Simulation summary

K6Na6Pt6SbTe11 in Cm / TM / maximum site-projected spin moment: 0.205 μB